crystal & symmetry & method & result \\
\hline
trigonal CuPtF6 & P-31c, trigonal & r2SCAN & formation enthalpy -1.6 eV atom⁻¹ \\
tetragonal TaNbO5 & P4/nmm, tetragonal & MACE-MPA-0 (machine-learned potential) & Hill shear modulus 38.31 GPa; VRH Young's modulus 101.2 GPa; C11 186.2 GPa; C12 99.04 GPa; C13 62.99 GPa; C33 96.57 GPa \\